{"formula": "β-Si3N4(10-10) surface with 4.5 NH2 and 4.5 NH groups per nm²", "case": "surface N atom (bonded to 3 H and Si; donating an H bond to F, donating an H bond to N; level with the adsorbate-free surface's top heavy atom) beside intact adsorbed WF6, coverage 0.76 per nm²", "xc": "r²SCAN ΔSCF on r²SCAN+rVV10 geometries", "remark": "its lab check passed, but had no case like this; a bond of the surface opens", "N 1s binding energy (referenced to the vacuum level of the adsorbate-free surface, calibrated to one measured line) [eV]": 404.66, "N 1s BE shift from the substrate signal [eV]": 3.31, "N 1s BE shift from the substrate line (initial-state part only) [eV]": 2.23, "core-hole screening contribution to the N 1s BE shift relative to the substrate signal [eV]": 1.08}